Calculated properties

According to DFT (PBEsol), the band of the rock of NH2 bonded to Si (the higher in wavenumber of 2 such; 4 modes per cell) at the reacting site after the step N-H* + MoCl5 → N-MoCl4* + HCl on β-Si3N4(0001) covered with NH2 (6.0 nm⁻²) and NH (6.0 nm⁻²) (1.5 nm² surface cell) (remark: such values missed their lab check in r2SCAN+rVV10; the product may have lower forms) has an ω_harm (intensity-weighted mean) of 876 cm⁻¹.